r2SCAN meta-GGA predicts that a free-standing 1.05 nm thick (10-11) film of hexagonal rhenium (P63/mmc) (conduction along [11-2-3] at 300 K, 10 layers of atoms, each face ending in Re and cut 0.35 Å above the layer beneath) (remark: not checked against measurements) has a width-normalized ballistic conductance of 8.66 G₀/nm, a ballistic conductance normalised to cross-sectional area of 0.637 ×10¹⁵ S/m², a per-area ballistic conductance ratio (G/A)/(G/A)_bulk of 0.456 and a conductivity normalised by its bulk value at the same constant τ of 0.195.

PBEsol on rescaled r²SCAN geometries predicts that a free-standing 5.05 nm thick (110) film of cubic rhodium aluminide (Pm-3m) (24-layer slab at 300 K, current in the [1-10] direction) (remark: not checked against measurements) has a ballistic conductance per unit width at E − EF = -0.2 eV of 22.4 G₀/nm, a ballistic conductance per unit width at E − EF = -0.1 eV of 23.0 G₀/nm, a ballistic conductance per unit width at E − EF = +0.1 eV of 27.0 G₀/nm and a ballistic conductance per unit width at E − EF = +0.2 eV of 31.9 G₀/nm.

r2SCAN meta-GGA gives a free-standing 1.12 nm thick (100) film of orthorhombic palladium monosilicide (Pnma) (16-atomic-layer slab, both surfaces Si-terminated, unrelaxed spacing of 0.97 Å to the subsurface Pd layer, T = 300 K, transport along [001]) (remark: not checked against measurements) a ballistic conductance per unit width at E − EF = -0.2 eV of 3.52 G₀/nm, a ballistic conductance per unit width at E − EF = -0.1 eV of 4.44 G₀/nm, a ballistic conductance per unit width at E − EF = +0.1 eV of 6.33 G₀/nm and a ballistic conductance per unit width at E − EF = +0.2 eV of 6.62 G₀/nm.

PBEsol + non-self-consistent spin-orbit coupling on rescaled r²SCAN geometries gives a free-standing 0.44 nm thick (100) film of TaN (Fm-3m) (2 atomic layers, 300 K, current along [011]) (remark: not checked against measurements) a ballistic conductance per unit width at E − EF = -0.2 eV of 9.08 G₀/nm, a ballistic conductance per unit width at E − EF = -0.1 eV of 9.56 G₀/nm, a ballistic conductance per unit width at E − EF = +0.1 eV of 10.4 G₀/nm and a ballistic conductance per unit width at E − EF = +0.2 eV of 10.4 G₀/nm.

PBEsol on rescaled r²SCAN geometries gives a free-standing 3.1 nm thick (110) film of ScAl (Pm-3m) (13 atomic layers, 300 K, current along [001]) (remark: not checked against measurements) a ballistic conductance per unit width at E − EF = -0.2 eV of 15.0 G₀/nm, a ballistic conductance per unit width at E − EF = -0.1 eV of 14.7 G₀/nm, a ballistic conductance per unit width at E − EF = +0.1 eV of 15.5 G₀/nm and a ballistic conductance per unit width at E − EF = +0.2 eV of 15.8 G₀/nm.

PBEsol + non-self-consistent spin-orbit coupling on rescaled r²SCAN geometries gives a free-standing 3.11 nm thick (0001) film of trigonal Pt2Al3 (P-3m1) (30-atomic-layer slab, both surfaces Al-terminated, unrelaxed spacing of 0.97 Å to the subsurface Pt layer, T = 300 K, transport along [1-100]) (remark: not checked against measurements) a width-normalized ballistic conductance of 18.7 G₀/nm, a ballistic conductance normalised to cross-sectional area of 0.467 ×10¹⁵ S/m², a per-area ballistic conductance ratio (G/A)/(G/A)_bulk of 0.984 and a conductivity normalised by its bulk value at the same constant τ of 0.928.

r2SCAN meta-GGA gives a free-standing 3.08 nm thick (001) film of tetragonal diplatinum silicide (I4/mmm) (21 atomic layers, Si-terminated on both sides, T = 300 K, transport along [010]) (remark: not checked against measurements) a width-normalized ballistic conductance of 14.7 G₀/nm, a ballistic conductance normalised to cross-sectional area of 0.369 ×10¹⁵ S/m², a per-area ballistic conductance ratio (G/A)/(G/A)_bulk of 0.743 and a conductivity normalised by its bulk value at the same constant τ of 0.532.

PBEsol on rescaled r²SCAN geometries predicts that a free-standing 0.2 nm thick (11-20) film of trigonal Ni2Al3 (P-3m1) (1 atom thick, at 300 K, current in the [1-100] direction) (remark: not checked against measurements) has a width-normalized ballistic conductance of 3.13 G₀/nm, a ballistic conductance normalised to cross-sectional area of 1.21 ×10¹⁵ S/m², a per-area ballistic conductance ratio (G/A)/(G/A)_bulk of 2.00 and a conductivity normalised by its bulk value at the same constant τ of 1.36.